Computed values

AMSET without the carriers' screening of phonons (r2SCAN's bands fitted to HSE06's, with spin-orbit coupling) gives NaGe3P3 [Pmc21] (temperature: 300, bands: hse06, carriers: holes, doping: 19) an AMSET-predicted Seebeck coefficient α at n_h = 10¹⁹ cm⁻³ and T = 300 K of 312 μV K⁻¹, an AMSET-calculated p-type power factor maximized over carrier concentration at 300 K of 14.3 μW/(cm K²), a peak thermoelectric power factor (PF) for holes along the most favorable axis calculated with AMSET at 300 K of 25.9 μW/(cm K²), a ratio of the maximum p-type power factor along the best axis to the worst-axis power factor at the same carrier concentration (AMSET, 300 K) of 3.7 and a p-type zT_max at 300 K for an assumed κ_lat of 0.35.
AMSET without the carriers' screening of phonons (r2SCAN's bands fitted to HSE06's, with spin-orbit coupling) gives BaLaThCu3Sb4 [Cc] (temperature: 300, bands: hse06, carriers: holes, doping: 19) an AMSET-predicted Seebeck coefficient α at n_h = 10¹⁹ cm⁻³ and T = 300 K of 326 μV K⁻¹, an AMSET-calculated p-type power factor maximized over carrier concentration at 300 K of 34.1 μW/(cm K²), a peak thermoelectric power factor (PF) for holes along the most favorable axis calculated with AMSET at 300 K of 35.2 μW/(cm K²), a ratio of the maximum p-type power factor along the best axis to the worst-axis power factor at the same carrier concentration (AMSET, 300 K) of 1.1 and a p-type zT_max at 300 K for an assumed κ_lat of 0.60.
AMSET without the carriers' screening of phonons (r2SCAN's bands fitted to HSE06's, with spin-orbit coupling) predicts that orthorhombic RbSnGe2As3 [Pnma] (temperature: 300, bands: hse06, carriers: holes, doping: 19) has an AMSET-predicted Seebeck coefficient α at n_h = 10¹⁹ cm⁻³ and T = 300 K of 369 μV K⁻¹, an AMSET-calculated p-type power factor maximized over carrier concentration at 300 K of 5.1 μW/(cm K²), a peak thermoelectric power factor (PF) for holes along the most favorable axis calculated with AMSET at 300 K of 9.8 μW/(cm K²), a ratio of the maximum p-type power factor along the best axis to the worst-axis power factor at the same carrier concentration (AMSET, 300 K) of 5.1 and a p-type zT_max at 300 K for an assumed κ_lat of 0.13.
AMSET without the carriers' screening of phonons (r2SCAN's bands fitted to HSE06's, with spin-orbit coupling) predicts that rhombohedral SnGeTeS [R3m] (temperature: 300, bands: hse06, carriers: holes, doping: 19) has an AMSET-predicted Seebeck coefficient α at n_h = 10¹⁹ cm⁻³ and T = 300 K of 216 μV K⁻¹, an AMSET-calculated p-type power factor maximized over carrier concentration at 300 K of 14.3 μW/(cm K²), a peak thermoelectric power factor (PF) for holes along the most favorable axis calculated with AMSET at 300 K of 22.6 μW/(cm K²), a ratio of the maximum p-type power factor along the best axis to the worst-axis power factor at the same carrier concentration (AMSET, 300 K) of 1.1 and a p-type zT_max at 300 K for an assumed κ_lat of 0.33.
AMSET without the carriers' screening of phonons (r2SCAN's bands fitted to HSE06's, with spin-orbit coupling) predicts that Ag2CdSnSe4 [I-4] (temperature: 300, bands: hse06, carriers: holes, doping: 19) has an AMSET-predicted Seebeck coefficient α at n_h = 10¹⁹ cm⁻³ and T = 300 K of 278 μV K⁻¹, an AMSET-calculated p-type power factor maximized over carrier concentration at 300 K of 8.0 μW/(cm K²), a peak thermoelectric power factor (PF) for holes along the most favorable axis calculated with AMSET at 300 K of 8.2 μW/(cm K²), a ratio of the maximum p-type power factor along the best axis to the worst-axis power factor at the same carrier concentration (AMSET, 300 K) of 1.1 and a p-type zT_max at 300 K for an assumed κ_lat of 0.18.
AMSET (r2SCAN's bands fitted to HSE06's, with spin-orbit coupling) predicts that rhombohedral BaCa3Se4 [R-3m] (temperature: 300, bands: hse06, carriers: holes, doping: 19) has an AMSET-predicted Seebeck coefficient α at n_h = 10¹⁹ cm⁻³ and T = 300 K of 259 μV K⁻¹.
AMSET without the carriers' screening of phonons (r2SCAN's bands fitted to HSE06's, with spin-orbit coupling) predicts that La3Au3Bi4 [I-43d] (temperature: 300, bands: hse06, carriers: holes, doping: 19) has an AMSET-predicted Seebeck coefficient α at n_h = 10¹⁹ cm⁻³ and T = 300 K of 418 μV K⁻¹, an AMSET-calculated p-type power factor maximized over carrier concentration at 300 K of 81.0 μW/(cm K²), a peak thermoelectric power factor (PF) for holes along the most favorable axis calculated with AMSET at 300 K of 81.0 μW/(cm K²), a ratio of the maximum p-type power factor along the best axis to the worst-axis power factor at the same carrier concentration (AMSET, 300 K) of 1.0 and a p-type zT_max at 300 K for an assumed κ_lat of 1.13.
AMSET without the carriers' screening of phonons (r2SCAN's bands fitted to HSE06's, with spin-orbit coupling) predicts that cubic Y3Au3Bi4 [I-43d] (temperature: 300, bands: hse06, carriers: holes, doping: 19) has an AMSET-predicted Seebeck coefficient α at n_h = 10¹⁹ cm⁻³ and T = 300 K of 465 μV K⁻¹, an AMSET-calculated p-type power factor maximized over carrier concentration at 300 K of 107.0 μW/(cm K²), a peak thermoelectric power factor (PF) for holes along the most favorable axis calculated with AMSET at 300 K of 107.0 μW/(cm K²), a ratio of the maximum p-type power factor along the best axis to the worst-axis power factor at the same carrier concentration (AMSET, 300 K) of 1.0 and a p-type zT_max at 300 K for an assumed κ_lat of 1.44.
AMSET without the carriers' screening of phonons (r2SCAN's bands fitted to HSE06's, with spin-orbit coupling) predicts that cubic Au3TaTe4 [P-43m] (temperature: 300, bands: hse06, carriers: holes, doping: 19) has an AMSET-predicted Seebeck coefficient α at n_h = 10¹⁹ cm⁻³ and T = 300 K of 227 μV K⁻¹, an AMSET-calculated p-type power factor maximized over carrier concentration at 300 K of 15.0 μW/(cm K²), a peak thermoelectric power factor (PF) for holes along the most favorable axis calculated with AMSET at 300 K of 15.0 μW/(cm K²), a ratio of the maximum p-type power factor along the best axis to the worst-axis power factor at the same carrier concentration (AMSET, 300 K) of 1.0 and a p-type zT_max at 300 K for an assumed κ_lat of 0.36.
AMSET without the carriers' screening of phonons (r2SCAN's bands fitted to HSE06's, with spin-orbit coupling) gives tetragonal Ag2Sn2Ge3P6 [I-42m] (temperature: 300, bands: hse06, carriers: holes, doping: 19) an AMSET-predicted Seebeck coefficient α at n_h = 10¹⁹ cm⁻³ and T = 300 K of 249 μV K⁻¹, an AMSET-calculated p-type power factor maximized over carrier concentration at 300 K of 22.6 μW/(cm K²), a peak thermoelectric power factor (PF) for holes along the most favorable axis calculated with AMSET at 300 K of 33.9 μW/(cm K²), a ratio of the maximum p-type power factor along the best axis to the worst-axis power factor at the same carrier concentration (AMSET, 300 K) of 2.0 and a p-type zT_max at 300 K for an assumed κ_lat of 0.52.
AMSET without the carriers' screening of phonons (r2SCAN's bands fitted to HSE06's, with spin-orbit coupling) gives tetragonal ZrRuOsSi [P4/nmm] (temperature: 300, bands: hse06, carriers: holes, doping: 19) an AMSET-predicted Seebeck coefficient α at n_h = 10¹⁹ cm⁻³ and T = 300 K of 131 μV K⁻¹.
AMSET without the carriers' screening of phonons (r2SCAN's bands fitted to HSE06's, with spin-orbit coupling) gives half-Heusler LaPdBi (temperature: 300, bands: hse06, carriers: holes, doping: 19) an AMSET-predicted Seebeck coefficient α at n_h = 10¹⁹ cm⁻³ and T = 300 K of 192 μV K⁻¹, an AMSET-calculated p-type power factor maximized over carrier concentration at 300 K of 29.7 μW/(cm K²), a peak thermoelectric power factor (PF) for holes along the most favorable axis calculated with AMSET at 300 K of 29.7 μW/(cm K²), a ratio of the maximum p-type power factor along the best axis to the worst-axis power factor at the same carrier concentration (AMSET, 300 K) of 1.0 and a p-type zT_max at 300 K for an assumed κ_lat of 0.61.